Computed values

LiMg₂Pt [#194]; PET-OMAD-S (machine-learned potential); ΔHf: -0.48 eV per atom
CoTa [#187]; rSCAN; near-Fermi-level density of states (DOS, window half-width ≈ 0.2 eV): 0.943 states/eV per atom; average Fermi velocity: 3.230 10⁵ m/s; degree of spin polarisation around EF: -28.16 %; maximum atom-resolved spin moment: 1.198 μB
tantalum pentoxide [#25], +1% uniaxial strain parallel to [001]; vdW-DF-C09; mh* (harmonic average over directions): 1.766 m0
ordered Sn₀.₁₂₅Ge₀.₁₂₅Si₀.₇₅ [#6], +0.75% uniaxial strain parallel to [010]; PET-MAD-S 1.6 (machine-learned potential); atomic volume: 22.2 Å³/atom
Ta4GeC3 [P-43m]; r2SCAN+rVV10; bulk modulus B0: 186 GPa
CN₂Ti₃ [#164], (0001) biaxial strain, ε = +0.5%; DFT-LDA; computed electronic band gap: 0.00 eV
K3TaSb2O9 [P-3m1]; DFT-LDA; ρ: 6.237 g/cc; mean nearest-neighbour distance: 2.126 Å; a: 5.563 Å; length of lattice vector c: 6.813 Å; mean distance d_avg of the 12 nearest atoms from the K site: 2.781 Å
ordered Sn₀.₁₂₅Si₀.₈₇₅ [#11], -0.8% uniaxial strain parallel to [001]; DFT-LDA; a: 6.839 Å; lattice parameter b: 3.865 Å; length of lattice vector c: 12.96 Å; ρ: 3.101 g/cc; mean nearest-neighbour distance: 2.363 Å; shortest center-to-vertex distance in the Sn coordination polyhedron: 2.481 Å
Al₂NP [#156], (0001) biaxial strain, ε = -2.4%; DFT (PBEsol); atomic volume: 14.5 Å³/atom
ordered AlP₀.₅As₀.₂₅Sb₀.₂₅ [#8], +3% uniaxial strain parallel to [010]; PBE+D3; electron effective mass m*: 0.36 m0
ordered Sr₀.₅Ca₀.₅CuO₂ [#123], (110) biaxial strain, ε = -2%; PET-OMat-S (machine-learned potential); strain energy Es: 8.093 meV/atom; average in-plane stress (tensile positive): -5.240 GPa
Ge₂NbNiSi₂ [#22]; DFT (PBEsol); near-Fermi-level density of states (DOS, window half-width ≈ 0.2 eV): 0.638 states/eV per atom
vacancy-ordered double perovskite Cl₆MoRb₂; DFT (PBE); a: 10.27 Å; ρ: 2.943 g/cc; mean nearest-neighbour distance: 2.672 Å; vs experimental value: a = 9.99 Å (K2PtCl6 type, X-ray powder diffraction)
ordered Si₁.₅Ge₁.₅N₄ [#6], (001) biaxial strain, ε = +1%; CHGNet 0.3.0 (machine-learned potential); atomic volume: 11.8 Å³/atom
BGeLiO₄ [#82], +3% shear, axes [110] and [001]; HSE06@PBE; computed electronic band gap: 6.42 eV
Au₃LuPtZr [#8], at a pressure of 16 GPa; DFT (PBE); atomic volume: 17.5 Å³/atom
Cu₃Ni [#221]; PW91; polycrystalline P-wave velocity: 5.049 km/s; polycrystalline shear wave velocity: 2.393 km/s; Debye temperature from elastic constants: 355.0 K
AgAuTe [#63]; PBEsol+D3(BJ) (remark: doubtful: it includes the strain energy of another functional's geometry); ΔHf: 0.16 eV per atom
aluminum tantalate [#115]; r2SCAN meta-GGA (remark: doubtful: it includes the strain energy of another functional's geometry); ΔHf: -3.01 eV per atom
AgCrTe₂ [#160], (0001) biaxial strain, ε = +2%; LDA (VWN); maximum atom-resolved spin moment: 3.113 μB
BiKO₂ [#166]; DFT (PBE); mh* (harmonic average over directions): 2.459 m0
Al₂O₆SrZr [#121], at a pressure of 5 GPa; HSE06@PBE; computed Eg (direct): 4.722 eV
YScIn2N4 [P-1]; DFT (PBE); atomic volume: 13.1 Å³/atom
SbGaSe2Te, sheet, +1% biaxial strain in its plane; MACE-MPA-0 (machine-learned potential); strain energy Es: 1.311 meV/atom; average in-plane stress (tensile positive): 0.745 N/m